Task: estimate the DFT (PBE) result for tetragonal Co$_{2}$PtPd$_{2}$Si$_{5}$ [P4mm] (remark: doubtful: it includes the strain energy of another functional's geometry).
Answer: energy of formation -0.3 eV/atom

Task: estimate the revPBE+D3(BJ) result for a sheet of Ge.
Answer: work function 4.8 eV